{"compound": "Si dangling bond back-bonded to three Si atoms near the Si2N2O/Si(001) interface", "system": "1.0 Å into the Si from interface 2, total charge 0, reaction: Si• + H2O → Si-OH + H", "method": "HISS", "remark": "one path at one site in one model; the bonds that change differ from those named; the released atom ends up bonded, not free; not checked against measurements", "ETS − E(DB⁰) − E(H2O, gas) [eV]": 1.60, "final-state energy relative to the isolated neutral dangling bond and gas-phase H2O [eV]": 0.02}